First-principles data

compound; space group; functional; average Na-site bond length (9 nearest neighbors) [Å]
monoclinic sodium lead cobalt hydride NaPbCoH₆; Cm; DFT (PBEsol); 2.397